Computed values

Calculations on As₂ScV in #166 (+1.6% biaxial strain in the (0001) plane, other dimensions held) with PBEsol yield a mean distance to the nearest neighbour of 2.602 Å, a shortest distance from V to its first shell of neighbours of 2.565 Å and a longest distance from V to its first shell of neighbours of 2.565 Å.
With PBE, we obtain for a 2D sheet of MoReS₃Se (-1% biaxial strain in its plane) a mean distance to the nearest neighbour of 2.416 Å, a height between the outermost atoms of 3.475 Å, a shortest distance from Re to its first shell of neighbours of 2.373 Å and a longest distance from Re to its first shell of neighbours of 2.519 Å.
With r²SCAN+D3(BJ), we obtain for WMo3S8 in Pmm2 (+2% biaxial strain in the (010) plane, other dimensions held) a mean distance to the nearest neighbour of 2.415 Å, a shortest distance from W to its first shell of neighbours of 2.409 Å and a longest distance from W to its first shell of neighbours of 2.418 Å.
With PBE, we obtain for ordered In₀.₅Ga₀.₅P₀.₅Sb₀.₅ in #156 (on the lattice of InAlPSb) a mean distance to the nearest neighbour of 2.520 Å and a mean distance from the Ga site to its 4 nearest neighbours of 2.595 Å.
Calculations on ScAsSe2Te2 in P-6m2 (on the lattice of ScPSe2Te2) with PBE+D3(BJ) yield a mean distance to the nearest neighbour of 2.763 Å and a mean distance from the As site to its 6 nearest neighbours of 2.870 Å.
With r2SCAN, we obtain for a 2D sheet of Cl₂NPSn₂ a mean distance to the nearest neighbour of 2.229 Å, a height between the outermost atoms of 3.595 Å, a lattice constant a of 3.656 Å, a lattice constant b of 6.307 Å and a mean distance from the N site to its 3 nearest neighbours of 2.103 Å.
With PBE, we obtain for Mg₄MnO₅ in #166 (+1.6% uniaxial strain along [0001], other dimensions held) a mean distance to the nearest neighbour of 2.149 Å, a shortest distance from Mg to its first shell of neighbours of 2.131 Å and a longest distance from Mg to its first shell of neighbours of 2.148 Å.
With r2SCAN, we obtain for HfZrTiN3 in P3m1 (+1.6% biaxial strain in the (0001) plane, other dimensions held) a mean distance to the nearest neighbour of 2.239 Å, a shortest distance from N to its first shell of neighbours of 2.184 Å and a longest distance from N to its first shell of neighbours of 2.329 Å.
Calculations on CoFeNiPt in #47 (+1.5% biaxial strain in the (001) plane, other dimensions held) with PBE yield a mean distance to the nearest neighbour of 2.622 Å, a shortest distance from Ni to its first shell of neighbours of 2.622 Å and a longest distance from Ni to its first shell of neighbours of 2.635 Å.
With PBEsol, we obtain for a 2D sheet of BiScSe₂Te a mean distance to the nearest neighbour of 2.815 Å, a height between the outermost atoms of 6.712 Å, a lattice constant a of 4.043 Å and a mean distance from the Bi site to its 6 nearest neighbours of 3.021 Å.
With PBEsol, we obtain for PtSeTe in P3m1 (+2.4% uniaxial strain along [11-20], other dimensions held) a mean distance to the nearest neighbour of 2.600 Å, a shortest distance from Te to its first shell of neighbours of 2.647 Å and a longest distance from Te to its first shell of neighbours of 2.663 Å.
With PBE, we obtain for CHf₅N₄ in #166 (+1.5% uniaxial strain along [1-100], other dimensions held) a mean distance to the nearest neighbour of 2.274 Å, a shortest distance from N to its first shell of neighbours of 2.268 Å and a longest distance from N to its first shell of neighbours of 2.349 Å.
Calculations on tungsten trioxide in #221 (+3% uniaxial strain along [111], other dimensions held) with PBE yield a mean distance to the nearest neighbour of 1.931 Å, a shortest distance from O to its first shell of neighbours of 1.931 Å and a longest distance from O to its first shell of neighbours of 1.931 Å.
Calculations on InLiSeTe in #24 (+1.5% biaxial strain in the (001) plane, other dimensions held) with PBE yield a mean distance to the nearest neighbour of 2.689 Å, a shortest distance from Li to its first shell of neighbours of 2.639 Å and a longest distance from Li to its first shell of neighbours of 2.809 Å.
With PBEsol, we obtain for ordered In₀.₂Ga₀.₈Sb in #160 (-1.5% uniaxial strain along [0001], other dimensions held) a mean distance to the nearest neighbour of 2.641 Å, a shortest distance from Ga to its first shell of neighbours of 2.620 Å and a longest distance from Ga to its first shell of neighbours of 2.660 Å.
With PBE, we obtain for a sheet of WNbS4 a mean distance to the nearest neighbour of 2.431 Å, a height between the outermost atoms of 3.137 Å, a lattice constant a of 3.273 Å, a lattice constant b of 5.685 Å and a mean distance from the Nb site to its 6 nearest neighbours of 2.467 Å.
With PBE, we obtain for Al₆As₇Ga in #160 (+2.25% shear strain between [0001] and [1-100]) a mean distance to the nearest neighbour of 2.476 Å, a shortest distance from As to its first shell of neighbours of 2.473 Å and a longest distance from As to its first shell of neighbours of 2.492 Å.
With PBEsol, we obtain for Cd2ZnS3 in C2 (+2% biaxial strain in the (001) plane, other dimensions held) a mean distance to the nearest neighbour of 2.424 Å, a shortest distance from S to its first shell of neighbours of 2.362 Å and a longest distance from S to its first shell of neighbours of 2.558 Å.
With PBEsol, we obtain for a 2D sheet of MoS₄Sn a mean distance to the nearest neighbour of 2.429 Å, a height between the outermost atoms of 2.861 Å, a lattice constant a of 3.409 Å, a lattice constant b of 6.429 Å and a mean distance from the Mo site to its 6 nearest neighbours of 2.413 Å.
With PBEsol, we obtain for thorium oxyselenide in #129 (on the lattice of ThOTe) a mean distance to the nearest neighbour of 2.682 Å and a mean distance from the Se site to its 13 nearest neighbours of 3.409 Å.
With PBEsol, we obtain for AgAu₂N in #123 (+1% biaxial strain in the (001) plane, other dimensions held) a mean distance to the nearest neighbour of 2.127 Å and a longest distance from N to its first shell of neighbours of 2.166 Å.
Calculations on Br₃I₃Rb₂Sn in #42 (on the lattice of Cs2SnBr3I3) with PBE (remark: doubtful) yield a mean distance to the nearest neighbour of 3.056 Å.
Calculations on 1T-chromium diselenide (+3% biaxial strain in the (0001) plane, other dimensions held) with rev-vdW-DF2 yield a mean distance to the nearest neighbour of 2.505 Å, a shortest distance from Se to its first shell of neighbours of 2.505 Å and a longest distance from Se to its first shell of neighbours of 2.505 Å.
Calculations on ordered Ti₂Mg₀.₅Zn₀.₅S₄ in #216 (on the lattice of Sc4MgZnS8) with PBEsol yield a mean distance to the nearest neighbour of 2.462 Å and a mean distance from the Ti site to its 6 nearest neighbours of 2.527 Å.
Calculations on a 2D sheet of ordered LaCI₀.₅Br₀.₅ with PBE yield a mean distance to the nearest neighbour of 2.334 Å, a height between the outermost atoms of 7.133 Å, a lattice constant a of 4.135 Å, a lattice constant b of 7.591 Å and a mean distance from the La site to its first shell of neighbours of 2.726 Å.
Calculations on MgSn2O3 in P3m1 (on the lattice of MgZn2O3) with PBEsol yield a mean distance to the nearest neighbour of 1.964 Å and a mean distance from the Sn site to its 4 nearest neighbours of 2.114 Å.
With PBE, we obtain for O₆RuScSr₂ in #148 (on the lattice of Sr2LaRuO6) a mean distance to the nearest neighbour of 2.205 Å and a mean distance from the Sc site to its 6 nearest neighbours of 2.220 Å.
With PBEsol, we obtain for Ga₂O₄Sn in #40 (+2.25% shear strain between [001] and [100]) a mean distance to the nearest neighbour of 1.884 Å, a shortest distance from Sn to its first shell of neighbours of 2.129 Å and a longest distance from Sn to its first shell of neighbours of 2.255 Å.
Calculations on ordered Hf₀.₇₅Zr₀.₂₅O₂ in #111 (-2.25% biaxial strain in the (001) plane, other dimensions held) with r2SCAN yield a mean distance to the nearest neighbour of 2.039 Å, a shortest distance from Zr to its first shell of neighbours of 2.054 Å and a longest distance from Zr to its first shell of neighbours of 2.054 Å.
Calculations on ordered GeS₀.₂Se₀.₂Te₀.₆ in #8 (+3% uniaxial strain along [010], other dimensions held) with PBE yield a mean distance to the nearest neighbour of 2.689 Å, a shortest distance from Se to its first shell of neighbours of 2.636 Å and a longest distance from Se to its first shell of neighbours of 2.726 Å.
With LDA, we obtain for Li5ScN2Te in P4/mmm (on the lattice of Li5GaN2Te) a mean distance to the nearest neighbour of 2.058 Å and a mean distance from the Sc site to its 2 nearest neighbours of 1.969 Å.
With PBEsol, we obtain for NbO₈TiV₂ in #65 (-1.5% biaxial strain in the (001) plane, other dimensions held) a mean distance to the nearest neighbour of 1.927 Å, a shortest distance from V to its first shell of neighbours of 1.897 Å and a longest distance from V to its first shell of neighbours of 1.962 Å.